DFT results

Crystal & Symmetry & System & Theory & Remark & Calculated band gap [eV] \\
\hline
half-Heusler VRuSb & F-43m & (110) slab, 10.6 Å film & MVS & doubtful: the gap is so narrow that the bands may be crossed or inverted & 0.13 \\